DFT results

Crystal & Case & Theory & Remark & Computed energy gap change attributable purely to doping-induced lattice strain [eV] \\
\hline
heavily N-doped diamond (Fd-3m, doping concentration 5.5 × 10²¹ cm⁻³, 3.12% of C lattice sites) & periodically repeated neutral impurity with 3m point symmetry, at the pure host's r2SCAN lattice constants & r²SCAN & not checked against measurements & -0.020 \\
heavily beryllium-doped 3C-SiC (F-43m, doping concentration 1.5×10²¹ cm⁻³, 3.12% C-site substitution) & periodically repeated neutral impurity with -42m point symmetry, at the pure host's r2SCAN lattice constants & r²SCAN & not checked against measurements; another form is close in energy, and other methods may prefer it & 0.009 \\
heavily B-doped diamond (Fd-3m, doping concentration 1.4 × 10²¹ cm⁻³, 0.781% of C lattice sites) & regularly spaced neutral dopants, constrained to the pristine r2SCAN cell & r²SCAN & not checked against measurements & -0.006 \\